Computed values

Calculations on O on N's site next to a vacancy of N in wurtzite AlN (P63mc) (charge -2, atom: O with 3 Al at 1.80 to 1.90 Å, part of the defect) with PBEsol ΔSCF on r²SCAN geometries (remark: such values missed their lab check) yield an O 1s binding energy minus that of oxygen substituting for nitrogen in charge state +1 of -2.70 eV.

Calculations on SiH adlayer on Si-terminated NiSi₂(111) (A = 1.15 nm²) with r²SCAN+rVV10//rev-vdW-DF2 (remark: not checked against measurements; lies above a mixture of thinner and denser layers in rev-vdW-DF2) yield a mean energy of formation per adsorbate from SiH₄(g) and H₂(g) at 3.5 per nm² of -0.50 eV.